Computed values

compound & system & functional & remark & result \\
\hline
reaction CH3OH* → CH3* + OH* on Rh(111) precovered with 1.3 hfac per nm² & 1.57 nm² cell, hfac: hexafluoroacetylacetonate & r2SCAN+rVV10//rev-vdW-DF2 & the same calculation in rev-vdW-DF2 missed its lab check on clean surfaces' barriers; the barrier may be too high, as the path starts above the reactants' lowest state; the slab's lower magnetic state isn't used & reaction barrier measured from the adsorbed reactant 2.26 eV; reverse reaction barrier with respect to separately adsorbed products 2.41 eV; apparent activation energy relative to the gas-phase reactant 0.92 eV \\
reaction MoH2Cp2* → MoH2(Cp)* + (Cp)* on Mo(110) & - & r2SCAN+rVV10//rev-vdW-DF2 & the same calculation in rev-vdW-DF2 missed its lab check; an adsorbate's ring lies on the surface, and has nearly left its metal; it probably has a faster way to split & reaction barrier measured from the adsorbed reactant 0.30 eV \\
bond-breaking step HCOOH* → COOH* + hydrogen adatom on iridium (111) with a preadsorbed CH$_{2}$CHCH$_{2}$ density of 2.9 nm⁻² & 1.03 nm² surface supercell & r2SCAN+rVV10//rev-vdW-DF2 & the same calculation in rev-vdW-DF2 missed its lab check on clean surfaces' barriers & reaction barrier measured from the adsorbed reactant 0.70 eV; reverse reaction barrier with respect to separately adsorbed products 1.72 eV; TS energy shift, covered minus clean surface, gas-referenced 0.15 eV \\
conversion of adsorbed N$_{2}$O to adsorbed N$_{2}$ plus adsorbed oxygen on Ru(0001) covered beforehand by 1.3 hfac per nm² & 1.59 nm² cell, hfac: hexafluoroacetylacetonate & r2SCAN+rVV10//rev-vdW-DF2 & the same calculation in rev-vdW-DF2 missed its lab check on clean surfaces' barriers & reaction barrier measured from the adsorbed reactant 0.13 eV; reverse reaction barrier with respect to separately adsorbed products 3.30 eV; apparent activation energy relative to the gas-phase reactant -1.29 eV \\